Calculated properties

Formula	Space group	System	Functional	Remark	Result
rock-salt TaC	Fm-3m, no. 225	-	PBE+SOC	-	DOS at E$_F$ 0.308 states/eV per atom; average band velocity magnitude at E$_F$ 9.866 10⁵ m/s
PtCoRuSi$_6$	I4mm, no. 107	-	PBEsol	-	DOS at E$_F$ 0.382 states/eV per atom
Au$_3$CuSn$_4$	P-3m1, no. 164	+2% biaxial strain in (0001), no Poisson relaxation	PBE+D3	-	DOS at E$_F$ 0.361 states/eV per atom
VN	P6$_3$mc, no. 186	external pressure of 9 GPa	r²SCAN	-	DOS at E$_F$ 0.391 states/eV per atom; average band velocity magnitude at E$_F$ 2.521 10⁵ m/s
CdCaO$_2$	P4/mmm, no. 123	-	PW91+U	-	DOS at E$_F$ 0.098 states/eV per atom
InBiSb$_2$Te$_6$	R3m, no. 160	external pressure of 1 GPa	PBE+D3(BJ)	-	DOS at E$_F$ 0.028 states/eV per atom
MoCr$_2$CN$_2$	Amm2, no. 38	external pressure of 2 GPa	r²SCAN	-	DOS at E$_F$ 0.560 states/eV per atom
Au$_2$FI	Amm2, no. 38	-	r²SCAN+rVV10	-	DOS at E$_F$ 0.482 states/eV per atom; average band velocity magnitude at E$_F$ 2.937 10⁵ m/s
WReS2Se2	P-6m2	-	LDA	-	DOS at E$_F$ 0.735 states/eV per atom; maximum local spin moment 0.000 Bohr magnetons; spin polarization near the Fermi level -9.74 %
LuSe	F-43m, no. 216	-	PBEsol	-	DOS at E$_F$ 0.520 states/eV per atom; average band velocity magnitude at E$_F$ 5.992 10⁵ m/s; energy relative to the rock-salt phase 451.3 meV per atom
CdGeSe$_2$	I4/mcm, no. 140	at the lattice parameters of CdGeS$_2$	rev-vdW-DF2	-	DOS at E$_F$ 0.357 states/eV per atom
Bi$_2$HfSrSb$_4$	P4/mmm, no. 123	external pressure of 2 GPa	PBE	doubtful: the k-mesh, or the interpolation on it, may be too coarse	DOS at E$_F$ 0.732 states/eV per atom
trigonal WVS2Se2	P3m1, #156	with the lattice vectors of WMoS2Se2	TPSS	-	DOS at E$_F$ 0.202 states/eV per atom; spin polarization near the Fermi level -64.40 %; maximum local spin moment 0.804 Bohr magnetons
SnTiS4	P2/m	on the lattice of SnGeS4	PBE+D3(BJ)	-	DOS at E$_F$ 0.140 states/eV per atom
Ba2HfNbO6	P4/mmm	-	PBE	-	DOS at E$_F$ 0.267 states/eV per atom
ReNbS$_2$Se$_2$	P-6m2, no. 187	external pressure of 6 GPa	LDA	doubtful	DOS at E$_F$ 0.568 states/eV per atom